interstitial Sr atom in sp²-bonded a-BN, +2 charge state, Fermi level at the middle of the gap, averaged over supercells using the most stable site in each by DD-PBE0 on r²SCAN geometries (remark: not checked against measurements; the glass is a bond-switching model; the glass settled further in some cells) => E_sol vs. isolated Sr atom -4.30 eV
adsorbed HCl on Si-terminated Mo₃Si(110) carrying 11.8 pre-adsorbed N per nm², slab area 1.35 × 10⁻¹⁴ cm² per cell by rev-vdW-DF2 (remark: the surface itself rearranges; the layer rearranges into a lower form than its reference; an adsorbed state may be short-lived; may include a further rebuilding of the surface) => Cl-H bond length of the adsorbed species 1.31 angstrom
F-covered Cu(100) at a coverage of 7.9 F atoms/nm², starting from the clean surface, reaction F(g) → F(surface), periodic surface cell, 1.01 nm² in area by r²SCAN+rVV10 (remark: this method missed its lab check) => mean energy of reaction for building up this coverage from zero -4.12 eV
surface reaction Mo(N(CH₃)₂)4(NH₂)* → Mo(N(CH₃)₂)4* + NH₂* on β-Mo₂N(001) with mixed Mo/N termination by optB88-vdW//rev-vdW-DF2 (remark: the same calculation in rev-vdW-DF2 missed its lab check) => intrinsic activation energy of the surface step, from the adsorbed reactant 0.92 eV
Ge, point defect Crᵢ, at the measured lattice, charge +1, spin 5/2, about Td symmetry, nucleus: Ge with 4 Ge at 2.45 Å, 4.71 Å from the atom with the most spin, mean of 12 alike by r²SCAN on HSE06 geometries (remark: the isotropic part lacks core polarization) => isotropic hyperfine coupling A_iso of the ⁷³Ge nucleus -1.80 MHz, ⁷³Ge dipolar hyperfine constant T (A∥ = a_iso + 2T) -0.06 MHz
amorphous In-Ga-Zn oxide (In:Ga:Zn = 3:2:1), In atom (bonded to 5 O; 3.78 Å from the defect) at an O vacancy holding two H (charge +2; as one H on metal and a hydroxyl; the missing O was bonded to 2 In, 1 Ga and 1 Zn; nearest metals Zn at 1.8 Å, Ga at 1.9 Å, In at 2.8 Å, In at 2.8 Å and In at 3.2 Å) by LAK on r²SCAN geometries (remark: such values missed their lab check, which had only other elements; a learned potential made the glass) => QCC C_Q for In-115 270 MHz
wurtzite ZnO [P63mc], N on O's site next to interstitial H, net spin 1 μB at charge +1 and 0 μB at charge 0, in a metastable form at charge +1 by HISS (remark: one vibration describes it poorly; such values missed their lab check) => Huang–Rhys S of the final charge state +1 after a vertical transition at the geometry of charge state 0 28, 1D effective phonon energy ħΩ, charge +1, +1/0 CCD 33 meV, Huang–Rhys S of the final charge state 0 after a vertical transition at the geometry of charge state +1 38, 1D effective phonon energy ħΩ, charge 0, +1/0 CCD 37 meV, emission linewidth at 0 K for electron capture by the +1 charge state 0.35 eV
GaN [F4̄3m, cubic], under uniaxial tension along [100], all other stress components relaxed by PBEsol (remark: past the first instability in r2SCAN) => true stress σ at a tensile strain of 35% 68.2 GPa, true stress σ at a tensile strain of 37.5% 69.7 GPa, true stress σ at a tensile strain of 40% 70.2 GPa, true stress σ at a tensile strain of 42.5% 69.6 GPa, true stress σ at a tensile strain of 45% 68.5 GPa
gaseous Cu(nacnac)(SMe2), name: (dimethyl sulfide)(N,N'-dimethyl-2,4-pentanediiminato)copper by PBE0-D3(BJ)//ωB97X-D3(BJ) (remark: not checked against measurements; the ion is at best metastable) => vertical detachment energy of the anion (weakly bound fragments) 0.38 eV
missing O atom near the interface of a HfO₂ film on Si(001), 1.1 Å into the amorphous HfO2 from interface 1, the upper (001) face of Si against HfO2, total charge 0, reaction: the O vacancy + H2 → 2 H on its cations by HSE06 (remark: one path at one site in one model; the bonds that change differ from those named; an end point may not be fully relaxed; the path dips below its end; not checked against measurements) => final-state energy, E_FS, with the bare neutral site and H₂ in the gas phase as the energy zero 0.01 eV
α-cristobalite SiO₂(101) surface with 4.9 single silanol groups per nm², band of the umbrella of CH3 bonded to N (4 modes per cell) at the reacting site after the step Hf-O-H* + SiH(NMe2)3 → Hf-O-SiH(NMe2)2* + HNMe2 (earlier: HfCl4 binds at O-H and loses Cl as HCl, then H2O replaces the grafted group's Cl with OH, releasing HCl (three times)), computational cell 1.6 nm² in area by rev-vdW-DF2 (remark: not checked against measurements; the product may have lower forms) => IR intensity per cell from the dynamic dipole normal to the surface 0.9 km/mol
HfO₂ [Pca2₁, orthorhombic], point defect Sr_Hf, spin magnetic moments of 1 and 0 μB in charge states -1 and -2, respectively by HSE06 + one-dimensional multiphonon theory (remark: one charge is never the lowest (negative U); from an extrapolated curve; near or past the s-wave limit, so it only shows fast capture; such values missed their lab check badly, and real capture can be far faster) => direct multiphonon-emission cross section for valence-band hole capture at room temperature, q = -2 1.5e-13 cm², direct multiphonon-emission cross section for valence-band hole capture at 150 K, q = -2 3.4e-13 cm², direct multiphonon-emission cross section for valence-band hole capture at 450 K, q = -2 8.8e-14 cm², hole capture coefficient C_p at room temperature by direct multiphonon capture, initial charge state -2 9.4e-07 cm³/s, local Arrhenius activation energy of the cross-section for capturing a hole at charge -2, near 300 K -0.03 eV
rutile GeO₂ [P4₂/mnm, tetragonal], point defect Mn_Ge, charge -1, spin 2, about D2h symmetry, nucleus: Ge with 6 O at 1.85 to 1.93 Å, 2.86 Å from the atom with the most spin, mean of 2 alike by HSE06 => ⁷³Ge quadrupolar coupling constant -22.8 MHz, asymmetry of the EFG tensor 0.63, Voronoi atomic spin population ρ 0.005 electrons, l = 0 projected spin population in the atom's PAW sphere 0.005 electrons, PAW-sphere p spin population of the atom 0.002 electrons
amorphous In₃GaZn₂O₈ capped with amorphous Al₂O₃, In atom (bonded to 4 O at 2.09 to 2.15 Å and 1 F at 2.24 Å; bonded to the added F; 0.7 Å into the amorphous Al2O3 from the interface) at an O vacancy with added F (charge +1; 1.2 Å into the amorphous In3GaZn2O8 from the interface) in a stack by r²SCAN ΔSCF on HSE06 geometries (remark: atoms' shifts narrowly missed their lab check; one small model of the interface; includes this model's interface dipole) => core-level shift (CLS) of In 3d from its mean binding energy inside the pristine (defect-free) amorphous In₃GaZn₂O₈ 1.12 eV
m-ZrO₂, Ti_Zr-N_O complex, charge 0, spin 1/2, on the O site with 3 Zr at a mean 2.09 Å, about C1 symmetry, nucleus: Zr with 6 O at 2.05 to 2.25 Å and 1 N at 2.18 Å, 2.18 Å from the atom with the most spin by PBEsol on HSE06 geometries (remark: hardly checked against measurements for such a metal; this charge is never the stable one; the isotropic part lacks core polarization) => axial hyperfine parameter b of ⁹¹Zr (defined by A∥ = a + 2b) -1.26 MHz
V atom inserted into amorphous W₅₀Si₂₀N₃₀, relaxed from the largest voids, site-averaged by RPBE on r²SCAN geometries (remark: not checked against measurements; a learned potential made the glass; the glass settled further at some sites) => heat of solution relative to bulk V -0.71 eV